{"compound": "low-density amorphous InGaZnO4 (4.75 g/cm³)", "system": "H atom (of a hydroxyl; nearest O at 0.972 and 2.45 Å; its O has Zn at 1.94 Å (which has 4 O), Zn at 2.13 Å (3 O), In at 2.17 Å (6 O)) at interstitial H (charge -1; as a hydroxyl; nearest metals Zn at 2.4 Å, In at 2.5 Å, Zn at 2.5 Å, Zn at 2.9 Å and Ga at 3.1 Å)", "method": "HSE06 on r2SCAN geometries", "remark": "such values missed their lab check, which had only other elements; a learned potential made the glass; metals trap two of the electrons, and in HSE06 such forms are almost never as stable as charge +1", "quadrupole coupling C_Q of ²H [MHz]": 0.281, "field-gradient asymmetry η": 0.04}
{"compound": "solid Cu(tfac)2", "system": "molecular solid, P-1, 1 f.u. per primitive cell", "method": "rev-vdW-DF2", "remark": "this method missed its lab check on differences between like compounds", "change in zero-point energy on sublimation [kJ/mol]": -4.5}
{"compound": "vacancy-compensated Cd-doped Hf0.5Zr0.5O2 (monoclinic, P21/c) with 3.12% Cd on cation sites and 1.56% vacancies on O sites", "system": "zero stress, one Zr16Hf15CdO63 special quasirandom structure (SQS)", "method": "DFT (PBEsol)", "remark": "not checked against measurements", "mean optical permittivity": 5.10}
{"compound": "a-Si2N2O with mixed termination (1.7 NH2 + 3.4 OH + 3.4 NH per nm²)", "system": "reaction O-H* + MoF6 → O-MoF5* + HF, A = 1.18 nm², P = 10 Pa", "method": "transition-state theory on optB88-vdW//r2SCAN+rVV10", "remark": "r2SCAN+rVV10 missed its lab check on sticking probabilities; includes a surface proton's move; its edge-sharing tetrahedra may be unusually reactive; one patch of a glass that a learned potential made; the slab has a lower form", "log10 of the net rate per site in s⁻¹, ignoring competing reactions (150 °C)": 3.4, "log10 of the net rate per site in s⁻¹, ignoring competing reactions (250 °C)": 2.5, "log10 of the net rate per site in s⁻¹, ignoring competing reactions (350 °C)": 1.9, "log10 of the net rate per site in s⁻¹, ignoring competing reactions (450 °C)": 1.4}
{"compound": "amorphous Ga2O3", "system": "O atom (bonded to 4 Ga; 3.09 Å from the defect) at an O vacancy holding one H (charge -1; as H on metal; the missing O was bonded to 3 Ga; nearest metals Ga at 1.7 Å, Ga at 1.8 Å, Ga at 2.5 Å, Ga at 3.0 Å and Ga at 3.7 Å)", "method": "DFT (r2SCAN)", "remark": "not checked against measurements; a learned potential made the glass; metals trap two of the electrons, and in HSE06 such forms are almost never as stable as charge +1; without the cell's charged background, about 0.2 eV higher per unit of positive charge; with the core hole its sign may differ", "initial-state O 1s binding-energy shift (relative to its element's mean in the defect-free film) [eV]": 0.05, "initial-state O 1s binding-energy shift (relative to the same atom without the defect) [eV]": -0.03}
{"compound": "an NbOI2-type monolayer of NbOBr2", "system": "at +1% biaxial strain, relaxed from a polar start", "method": "DFT (r2SCAN)", "remark": "not checked against measurements", "lattice constant along the metal-oxygen chain axis [Å]": 3.924, "lattice constant along the halogen-bridged axis [Å]": 7.103, "thickness between its outer atomic planes [Å]": 4.18, "metal dimerization (long minus short metal-metal distance across the halogen bridges) [Å]": 1.033, "in-plane 2D polarization [pC/m]": 172, "effective charge of a metal atom over its polar displacement [e]": 9.2}
{"compound": "free pair of neutral chromium and selenium atoms", "system": "lowest state identified, atoms colliding head-on, vs. initial relative kinetic energy", "method": "scalar-relativistic MP2", "remark": "not checked against measurements", "distance of closest approach (at 1000 eV) [Å]": 0.547}
{"compound": "amorphous SiO2 with 4.1 OH/nm²", "system": "band of the antisymmetric C-H stretch of CH3 bonded to N (the lower in wavenumber of 2 such; 3 modes per cell) at the reacting site before the step O-H* + O-Hf(NEtMe)3* → (O)2Hf(NEtMe)2* + HNEtMe (earlier: Hf(NEtMe)4 binds at O-H and loses NEtMe as HNEtMe), cell area 1.5 nm²", "method": "DFT (PBEsol)", "remark": "not checked against measurements; one small patch, and a learned potential made the glass", "infrared intensity (per cell, field normal to the surface) [km/mol]": 10}
{"compound": "the reaction Mo(NH2)I* → MoI* + NH2* on Mo/N-terminated β-Mo2N(001)", "method": "harmonic transition-state theory on r2SCAN+rVV10//rev-vdW-DF2", "remark": "the same calculation in rev-vdW-DF2 missed its lab check on barriers; the program warned about an electronic state", "log10 of the forward rate constant in s⁻¹ (200 °C)": 1.0, "log10 of the forward rate constant in s⁻¹ (300 °C)": 3.1, "log10 of the forward rate constant in s⁻¹ (400 °C)": 4.6}
{"compound": "gas-phase dissociative ionization e⁻ + SiH2(NEtMe) → SiH2⁺ + NEtMe + 2 e⁻", "method": "B2GP-PLYP-D3(BJ)//ωB97X-D3(BJ)", "remark": "not checked against measurements", "thermochemical threshold energy at 0 K [eV]": 11.92}
{"compound": "bond-cleaving attack of water, assisted by ethylenediamine (en), on the Si–N bond of the Si3N4 cluster model Si(NH2)2(OH)-NHSiH3 in the aqueous phase", "system": "3 extra explicit H2O, [etchant] = 1 M, associative alternative to the lowest pathway found", "method": "ωB97M-V/C-PCM//B3LYP-D4", "remark": "this method missed its lab check; ωB97M-V's Si-N barriers are far below those from measured etch rates", "Gibbs energy barrier at 25 °C (largest rise from the reactants or any minimum reached first) [kJ/mol]": 72.0}
{"compound": "the reaction SiCl3I* → SiCl3* + I* on Si-terminated hexagonal MoSi2(10-11)", "method": "r2SCAN+rVV10//rev-vdW-DF2", "remark": "not checked against measurements; the surface itself rearranges", "reaction energy (each species adsorbed separately) [eV]": -1.16}
{"compound": "single layer of MoS2 in which 8.6 S per nm² have been exchanged for O", "system": "1.40 nm² surface cell", "method": "r2SCAN+rVV10", "shift of the vacuum level from the unmodified surface (against the potential deep in the slab) [eV]": 1.04}
{"compound": "TiN (100) (bare starting surface, added oxygen coverage 1.4 nm⁻²)", "system": "recoil ejection of TiO from the surface, COM kick to TiO along the outward normal, E_recoil = 7.891 eV, 5 Ti-N bonds to slab, group's Ti at depth 1.66 Å from topmost atom, A_cell = 0.71 nm², T = 0 K, one run", "method": "r2SCAN molecular dynamics", "gain in potential energy (at 167.54 fs) [eV]": 7.15}
{"compound": "4H-CSi", "system": "Be(C) defect, 4H polytype, C k site, charge state +4, off-site Be resembling an interstitial-vacancy pair, free-carrier scattering neglected, directionally averaged", "method": "r2SCAN + T-matrix and Boltzmann transport", "remark": "this method missed its lab check on dopants that give free carriers; the defect's scattering is probably a little low", "threshold defect concentration (lowering the lattice thermal conductivity at 300 K by 10%) [cm⁻³]": 3.7e+18, "threshold defect concentration (lowering the lattice thermal conductivity at 300 K by 50%) [cm⁻³]": 6.8e+19}
{"compound": "short-circuited W(110)/Pca2_1-Hf0.5Zr0.5O2(001)/W(110) heterostructure", "system": "single-domain ordered alloy 8 cation planes thick, atomically sharp interfaces, body-centered cubic tungsten strained to the film, top contact with yttrium replacing every outermost cation and 1/2 oxygen removed per replaced cation, polarization measured from cubic fluorite and directed toward that contact", "method": "PBEsol on r2SCAN+rVV10 geometries", "remark": "not checked against measurements", "out-of-plane electric field in the film (negative if it opposes the polarization) [MV/cm]": -1.9}
{"compound": "aqueous-phase oxidation by peroxyacetic acid of the Si-Si bond in silicon modeled as a SiH2(OH)-SiH2SiH3 cluster", "system": "extra explicit H2O: 3, etchant: 1 mol/L, reaction type: multistep oxidation", "method": "LC-ωPBE-D3(BJ)/SMD//B3LYP-D4", "remark": "this method missed its lab check; the change with temperature is unreliable", "log10 of the Eyring rate per bond in s⁻¹ (80 °C, 1 mol/L of etchant)": -4.1}
{"compound": "gas-phase reaction MoO2Et2 → MoO2HEt + C2H4", "method": "ωB97M(2)//PBE0-D3(BJ)", "remark": "not checked against measurements", "reaction enthalpy at 298 K [kJ/mol]": 122.2}
{"compound": "an isolated pair of neutral Li and Ag atoms", "system": "lowest electronic state found, relative to the separate atoms", "method": "scalar-relativistic ωB97M-V", "remark": "not checked against measurements", "interaction energy (1.4 Å apart) [eV]": 3.977, "interaction energy (1.5 Å apart) [eV]": 2.158, "interaction energy (1.6 Å apart) [eV]": 0.891, "interaction energy (1.8 Å apart) [eV]": -0.639, "interaction energy (2 Å apart) [eV]": -1.396}
{"compound": "clean (0001) surface of ruthenium", "system": "Si atom (bonded to 2 F, and to 3 Ru of the surface) of intact adsorbed SiF2, adsorption density 0.99 nm⁻²", "method": "RPBE ΔSCF on r2SCAN+rVV10 geometries", "remark": "not checked against measurements", "core-level Si 2p3/2 binding-energy shift (relative to Si bonded to 2 F in gaseous SiF2, after adding the adsorbate-free surface's work function) [eV]": -4.79}
{"compound": "hydroxylated bixbyite In2O3(111), with 3.4 bridging OH per nm²", "system": "band of the symmetric Mo-O stretch of O bonded to In and Mo (mixed with the skeletal bend at In bonded to six O; one mode per cell) at the reacting site after the step O-H* + MoO2Cl2 → O-MoO2Cl* + HCl, 1.8 nm² cell", "method": "r2SCAN+rVV10", "remark": "the product may have lower forms", "mean length of the stretching bonds [Å]": 1.728, "Cartesian force constant between the bond's two atoms (along the bond) [eV/Å²]": 40.7, "share of the named motion in the band [%]": 79}
{"compound": "cleavage of the Ge–Sn bond by aqueous F⁻ in the GeH3-SnH3 cluster model of GeSn", "system": "direct mechanism with no adduct intermediate, 3 additional explicit waters, etchant concentration 1 mol/L", "method": "DLPNO-CCSD(T)/CBS//B3LYP-D4 plus ωB97M-V/SMD solvation", "remark": "this method missed its lab check; the change with temperature is unreliable", "log10 of the Eyring rate per bond in s⁻¹ (80 °C, 1 mol/L of etchant)": -12.3}
{"compound": "Al3N4Y", "space_group": "Cm", "system": "In(Al) defect, ordered alloy, Wyckoff position 2a, coordinated by 4 N at an average distance of 1.96 Å, chemical potentials referenced to the elemental phases", "method": "hybrid DFT (HSE06)", "remark": "a lower state may be missing; not checked against measurements", "formation energy with Fermi level in mid gap [eV]": 2.52, "most stable charge with Fermi level in mid gap [e]": 0.00, "formation energy with Fermi level at valence band top (charge 0) [eV]": 2.52, "formation energy with Fermi level at valence band top (charge -2) [eV]": 9.71}
{"compound": "thermal ALD of PtSi on Si-terminated PtSi(011) (axes b < a < c) from Pt(CH3)2(cod), then SiHCl3, then H2", "system": "doses: 10 Pa for 2 s then 100 Pa for 10 s then 100 Pa for 10 s, with 5 s purges, cod: 1,5-cyclooctadiene", "method": "a mean-field microkinetic model on rev-vdW-DF2 (worse than guessing on published processes)", "remark": "this model missed its lab check; growth from the precursor alone may be false; the model has no sink for the precursor's carbon, so any that stays limits growth; some by-products' volatility is assumed; no growth of PtSi, with solid C favoured; that may be false, as this functional puts deposition too far uphill", "net Pt growth per cycle (200 °C) [atoms/nm²]": 0.00, "net Si growth per cycle (200 °C) [atoms/nm²]": 0.00, "net Pt growth per cycle (300 °C) [atoms/nm²]": 0.00, "net Si growth per cycle (300 °C) [atoms/nm²]": 0.00}
{"compound": "HfO4Zr", "space_group": "Cmmm", "system": "Fe(Hf) defect", "method": "r2SCAN with HSE06 band edges", "remark": "such peaks were too low in GaN; this method missed its lab check on levels", "emission peak if radiative (hole capture at charge -2) [eV]": 2.49}
{"compound": "gaseous tetraisopropoxotitanium (Ti(OiPr)4)", "system": "Ti atom (bonded to 4 O), free gas-phase molecule", "method": "PBEsol ΔSCF on r2SCAN+rVV10 geometries", "remark": "less sure for a transition metal in a compound", "core-level Ti 2p3/2 binding-energy shift (relative to Ti bonded to 4 Cl in gaseous TiCl4) [eV]": -2.58}
{"compound": "Si-I", "system": "Cl(i)-S(Si) complex, charge 0, spin 1/2, about Cs symmetry, nucleus: Si with 4 Si at 2.35 to 2.36 Å, 3.4 Å from the atom with the most spin", "method": "PBEsol on HSE06 geometries", "net spin on the atom (in its Voronoi cell) [electrons]": 0.024}
{"compound": "second intermediate in the aqueous cleavage of the Al-O bond of [Al(OH)3-OSi(OH)3]⁻ (a cluster model of a silicate of Al) by HF", "system": "3 further explicit waters, etchant at 1 mol/L, a path on which the metal first binds the new group; at this point: with the bond whole and a new group other than water on the metal", "method": "B3LYP-D4/C-PCM", "Al-O distance (bond to the leaving group) [Å]": 2.127, "Al-F distance (new bond) [Å]": 1.780, "angle between the new bond and the bond to the leaving group [degrees]": 180}
{"compound": "thermal ALD of Rh on Rh(111) from Rh(C2H4)2Cp, then O3", "system": "doses: 10 Pa for 2 s then 100 Pa for 10 s, with 5 s purges", "method": "a mean-field microkinetic model on optB88-vdW//rev-vdW-DF2 (worse than guessing on published processes)", "remark": "this model missed its lab check; depends on steps whose barriers are unknown; the model has no sink for the precursor's carbon, so any that stays limits growth; self-limited growth, with solid RhO2 favoured", "net Rh growth per cycle (100 °C) [atoms/nm²]": 0.62}
{"compound": "one Li atom on free-standing pristine monolayer 1H-MoS2, at 2% biaxial tension", "system": "at the transition state for passing through", "method": "r2SCAN+rVV10", "remark": "the spin state depends on the k-mesh; the saddle is unconfirmed", "Hirshfeld moment of Li [μB]": 0.07, "net spin moment [μB]": 3}
{"compound": "amorphous mixed oxide of indium, gallium and zinc in the atomic proportions 1:1:4", "system": "O atom (bonded to 1 In, 1 Ga and 2 Zn; 3.74 Å from the defect) at interstitial H (charge -1; as a hydroxyl; nearest metals Ga at 2.5 Å, In at 2.5 Å, In at 2.6 Å, In at 2.7 Å and Zn at 2.8 Å)", "method": "DFT (r2SCAN)", "remark": "not checked against measurements; a learned potential made the glass; it may ionize in a larger cell; metals trap two of the electrons, and in HSE06 such forms are almost never as stable as charge +1; includes a lasting rearrangement of the glass; without the cell's charged background, about 0.2 eV higher per unit of positive charge; with the core hole its sign may differ", "initial-state O 1s binding-energy shift (relative to its element's mean in the defect-free film) [eV]": -0.17, "initial-state O 1s binding-energy shift (relative to the same atom without the defect) [eV]": -0.15}
{"compound": "AlN", "space_group": "P63mc", "system": "cleavage fracture on a (10-10) plane decorated with In_Al substitutional defects, wurtzite, 1.62 In atoms/nm² (1 per 4 primitive surface cells), charge-neutral supercell, cleavage across an interlayer spacing of 1.79 Å, both faces terminated by Al and N, In in the bulk before cleavage", "method": "DFT (r2SCAN)", "remark": "on a k-mesh that may miss the band edges", "computed band gap (with any defect levels) [eV]": 4.59}